DFT results

(100)-oriented AlHf4P surface (space group I422), 13.1 Å thick film; hybrid DFT (HSE06); calculated VBM–CBM gap: 0.0 eV
PtZrHfSe6 (space group P3m1), neutral Pt-on-Hf antisite (Pt_Hf), 36-site supercell; rVV10; electronic DOS in a window of about ±0.4 eV centered on the Fermi energy: 0.192 states/eV per atom
ordered Zr0.25Ti0.75Se2, free-standing 2D crystal; hybrid DFT (HSE06); calculated energy gap between occupied and unoccupied states: 0.398 eV
NiAs-type BaO (space group P63/mmc), Gd substituting for Ba, 1 in 18; RS-DDH; cell spin magnetic moment: 6 μ_B; largest single-site spin moment (m_max): 6.936 μ_B